Computed values

When an ordered monolayer of the carboxylic acid C13H10O2 (R-COOH → RCOO* + H*, R = biphenyl-4-yl, H* on a surface anion) on α-Al₂O₃ (surface orientation (0001), no adsorbates) is calculated with optB88-vdW on rev-vdW-DF2 geometries (remark: not checked against measurements; a small difference, which magnifies errors), the incremental reaction energy per added molecule (2.56 → 3.41 nm⁻², negative if exothermic) is -3.9 eV and the incremental reaction energy per added molecule (3.41 → 5.11 nm⁻², negative if exothermic) is -3.0 eV. When an inhibitor layer of (dimethylamino)trimethylsilane (bound by SiMe3(NMe2) → SiC5H14N* + ½ H2) on clean (110) surface of molybdenum (1.54 nm² cell) is calculated with RPBE//r2SCAN+rVV10 (remark: r2SCAN+rVV10 missed its lab check on layers' densities and losses), the coverage-dependent reaction energy per added molecule (0 to 0.7 molecules per nm²) is 0.32 eV, the coverage-dependent reaction energy per added molecule (0.7 to 1.3 molecules per nm²) is 0.72 eV, the coverage-dependent reaction energy per added molecule (1.3 to 2 molecules per nm²) is 0.80 eV and the coverage-dependent reaction energy per added molecule (2 to 2.6 molecules per nm²) is 2.22 eV. We ran r2SCAN+rVV10 on an inhibitor layer of acetylacetone (enol) (bound by Hacac → C5H7O2* + H*) on amorphous WO3 with 4.1 OH per nm² (a model of tungsten's native oxide) (1.46 nm² cell) (remark: this method missed its lab check on layers' densities and losses; one more molecule would fit; one patch of a glass that a learned potential made; this layer may not form) and found that its coverage-dependent reaction energy per added molecule (0 to 0.7 molecules per nm²) is -1.33 eV and its coverage-dependent reaction energy per added molecule (0.7 to 1.4 molecules per nm²) is -0.17 eV. When an ordered monolayer of the amine C8H19N (R-NH2 → RNH2*, R = octyl) on pristine (111) facet of Cu is calculated with r2SCAN+rVV10 on rev-vdW-DF2 geometries (remark: not checked against measurements; a small difference, which magnifies errors; at one density or more, not every molecule is bonded to the surface), the incremental reaction energy per added molecule (4.55 → 5.21 nm⁻², negative if exothermic) is -0.9 eV. We ran BEEF-vdW on rev-vdW-DF2 geometries on an ordered monolayer of the phosphonic acid C12H24F3O3P (R-PO(OH)2 → RPO3H* + ½ H2, R = 12,12,12-trifluorododecyl) on pristine (0001) facet of Ru (remark: not checked against measurements; a small difference, which magnifies errors) and found that its incremental reaction energy per added molecule (3.17 → 3.97 nm⁻², negative if exothermic) is -2.3 eV and its incremental reaction energy per added molecule (3.97 → 4.54 nm⁻², negative if exothermic) is -1.4 eV. We ran r2SCAN+rVV10 on an inhibitor layer of (diethylamino)trimethylsilane (bound by SiMe3(NEt2) → SiC7H18N* + ½ H2) on clean (110) surface of tungsten (1.48 nm² cell) (remark: this method missed its lab check on layers' densities and losses; its electronic state is in doubt) and found that its coverage-dependent reaction energy per added molecule (2 to 2.7 molecules per nm²) is 0.30 eV. When an inhibitor layer of (tert-butyl)(dimethylamino)dimethylsilane (bound by SiMe2(tBu)(NMe2) + H* → SiC6H15* + C2H7N) on amorphous HfO₂ with 6.7 OH/nm² (1.19 nm² cell) is calculated with rev-vdW-DF2//r2SCAN+rVV10 (remark: r2SCAN+rVV10 missed its lab check on layers' densities and losses; one patch of a glass that a learned potential made; this layer may not form), the coverage-dependent reaction energy per added molecule (0 to 0.8 molecules per nm²) is -0.94 eV, the coverage-dependent reaction energy per added molecule (0.8 to 1.7 molecules per nm²) is -1.07 eV and the coverage-dependent reaction energy per added molecule (1.7 to 2.5 molecules per nm²) is 0.27 eV. We ran RPBE//r2SCAN+rVV10 on an inhibitor layer of aniline (bound by aniline → aniline*) on bare Ir(111) (1.59 nm² cell) (remark: r2SCAN+rVV10 missed its lab check on layers' densities and losses) and found that its coverage-dependent reaction energy per added molecule (0 to 0.6 molecules per nm²) is -0.34 eV.